First-principles data

Crystal; Symmetry; System; Theory; Remark; Result
monoclinic CdHg4ZnSe6; #8; (010) surface, 12.8 Å thin film; PBEsol; -; IP 5.42 eV
monoclinic SnPtS2Se2; #6; two-dimensional structure, 1L; PBE; doubtful: it includes the strain energy of another functional's geometry; heat of formation -0.36 eV per atom